Simulation summary

| formula | symmetry | measured | functional | formation enthalpy [eV per atom] |
|---|---|---|---|---|
| K24Mo11O45 | Pm, monoclinic | - | r²SCAN | -2.23 |
| LaAgPd5ThS8 | Pmm2 | - | GGA-PBEsol | -0.99 |
| rocksalt magnesium monosulfide | Fm-3m, cubic | formation enthalpy -82 kcal/mol | r²SCAN | -1.68 |
| ScI2Cl | C2/m | - | r²SCAN+rVV10 | -1.77 |